At the r²SCAN+rVV10 level, TlGaAs<sub>2</sub> (I-42d, tetragonal) shows a net magnetic moment of 0.00 μB/atom.